We ran transition-state theory on ωB97M-V//r2SCAN+rVV10 on (cyclopentadienyl)trimethoxohafnium adsorbed on a full inhibitor layer of bis(dimethylamino)dimethylsilane (bound by SiMe2(NMe2)2 + H* → SiC4H12N* + C2H7N; 2.1 per nm²), less one molecule per cell, on a-SiO2 (4.1 OH/nm²) (1.45 nm² surface unit cell) (remark: not checked against measurements; one patch of a glass that a learned potential made; the reference layer relaxed to a lower form; the slab has a lower form; with estimated vibrations) and found that its Arrhenius Ea for molecular desorption at 250 °C is 0.87 eV, its log10 of the molecular desorption rate constant in s⁻¹ at 150 °C is 8.0, its log10 of the molecular desorption rate constant in s⁻¹ at 250 °C is 10.0 and its log10 of the molecular desorption rate constant in s⁻¹ at 350 °C is 11.3.